DFT results

crystal, case, theory, remark, result
polar o-phase (Pca21) HfO2 (100) film with 6 layers of metal ions and vacuum on both sides, "c as polar axis, peroxo groups on both surfaces from 2 additional O per 25 Å² on each", PBEsol on r2SCAN+rVV10 geometries, not checked against measurements, "E_surf (mean of both faces, relative to the crystal and free O2 at 0 K) 1.96 J m⁻²; relative energy ΔE taking the bulk m-phase (P21/c) and isolated O2 at 0 K as zero 573.8 meV per cation; parent bulk phase energy with the monoclinic (P21/c) bulk set to zero 60.0 meV per cation; energy change on O2 uptake by the bare film to form peroxide, per oxygen atom added (negative if favored) 0.254 eV; size of the vacuum-level shift from one face to the other 0.00 eV"
a free-standing (-101) film of 8 cation layers cut from monoclinic (P21/c) ZrO2, "at -1.5% biaxial strain, bare", LDA on r2SCAN+rVV10 geometries, not checked against measurements, "E_surf (mean of both faces, relative to the equally strained crystal) 1.64 J m⁻²; energy above the unstrained bulk P21/c phase 431.2 meV per cation; parent-crystal energy at the film's strain, referenced to the bulk monoclinic P21/c phase at zero strain -7.0 meV per cation; size of the vacuum-level shift from one face to the other 0.00 eV"